- scandium titanium aluminum carbide (Sc2TiAlC) (P4/mmm): DFT-LDA electronic DOS in a window of about ±0.2 eV centered on the Fermi energy 0.456 states/eV per atom
- W-Rh compound WRh (Pmma): r2SCAN meta-GGA electronic DOS in a window of about ±0.2 eV centered on the Fermi energy 0.712 states/eV per atom, average vF 5.394 10⁵ m/s, G_VRH 153.2 GPa, Hill-averaged Young's modulus 395.3 GPa, Hill-averaged Poisson ratio 0.290, polycrystalline longitudinal elastic wave velocity vl 5.640 km s⁻¹
- ZnSe (R3m), +1% biaxial strain in the (0001) plane: Stillinger-Weber (force field) elastic strain energy 1.601 meV/atom, ⟨σ∥⟩ (tension positive) 1.142 GPa
- Sb4GaP4As (Imm2), cell parameters taken from In4GaP4As: r2SCAN meta-GGA electronic DOS in a window of about ±0.2 eV centered on the Fermi energy 0.446 states/eV per atom
- Mg-Zn compound Mg5Zn (R32): r2SCAN meta-GGA intrinsic resistivity at 300 K 7.3 μΩ·cm
- In3GaSe3S (R3m): HSE06+D3(BJ) single-crystal elastic constant C13 15.66 GPa, single-crystal elastic constant C33 44.62 GPa, single-crystal elastic constant C44 13.14 GPa, Hill-averaged Poisson ratio 0.261
- Sn2GeSi5 (P-42m), +1.5% axial strain in the [110] direction: PBEsol on HSE06 bands+SOC direction-averaged μe at room temperature 14960 cm2/V·s, longitudinal electron mobility (parallel to stress, 300 K) 15670 cm2/V·s, μn (⊥ stress, avg., 300 K) 14600 cm2/V·s
- barium palladium gold phosphide (Ba2PdAuP2) (P-6m2): MACE-MPA-0 (machine-learned potential) formation enthalpy -0.91 eV per atom